Simulation summary

ordered Zr<sub>0.5</sub>Ti<sub>0.5</sub>Te<sub>2</sub> [P2/m], substitutional indium on the titanium site, site fraction 1/4 | r²SCAN+D3(BJ) | D(E) averaged from about 0.4 eV below to about 0.4 eV above E<sub>F</sub>: 0.315 states/eV per atom
In<sub>4</sub>Sn<sub>5</sub> intermetallic [I4/mmm], substitutional lead on the tin site (next to 8 In and 4 Sn), site fraction 1/15 | optB88-vdW (remark: doubtful) | D(E) averaged from about 0.4 eV below to about 0.4 eV above E<sub>F</sub>: 0.466 states/eV per atom